{"compound": "Nb-Al compound NbAl3", "space_group": "I4/mmm, No. 139", "system": "D0₂₂, strain along the (100) normal only, in-plane cell frozen", "method": "r²SCAN", "remark": "past the first instability in r2SCAN", "volume change (at 18% tensile strain) [%]": 18.0, "volume change (at 21% tensile strain) [%]": 21.0, "volume change (at 24% tensile strain) [%]": 24.0, "volume change (at 27% tensile strain) [%]": 27.0, "volume change (at 30% tensile strain) [%]": 30.0}
{"compound": "Rh-Al compound RhAl", "space_group": "Pm-3m, No. 221", "system": "sheared along [1-11] on (110), cell otherwise free to relax", "method": "r²SCAN", "volume change (at 1.4% shear strain) [%]": 0.0, "volume change (at 3.5% shear strain) [%]": 0.1, "volume change (at 7% shear strain) [%]": 0.4, "volume change (at 10.5% shear strain) [%]": 0.6, "volume change (at 14% shear strain) [%]": 1.0, "volume change (at 17.5% shear strain) [%]": 1.4}
{"compound": "Ru", "space_group": "P63/mmc, No. 194", "system": "ordered W-for-Ru substitution (1 per 16 Ru sites), charge-neutral Ru15W cell with P-6m2 symmetry, under [0001] uniaxial tensile stress, remaining stresses zero", "method": "r²SCAN", "volume change (at 11.9% tensile strain) [%]": 7.3, "volume change (at 12.5% tensile strain) [%]": 7.6, "volume change (at 12.8% tensile strain) [%]": 7.7, "volume change (at 13.1% tensile strain) [%]": 7.8, "volume change (at 13.4% tensile strain) [%]": 8.0, "volume change (at 13.8% tensile strain) [%]": 8.1}
{"compound": "BAs", "space_group": "F-43m, No. 216", "system": "tensile axis ∥ [210], all other σ_ij = 0", "method": "r²SCAN", "volume change (at 1% tensile strain) [%]": 0.7, "volume change (at 2.5% tensile strain) [%]": 1.8, "volume change (at 5% tensile strain) [%]": 3.6, "volume change (at 7.5% tensile strain) [%]": 5.5, "volume change (at 10% tensile strain) [%]": 7.3, "volume change (at 12.5% tensile strain) [%]": 9.3}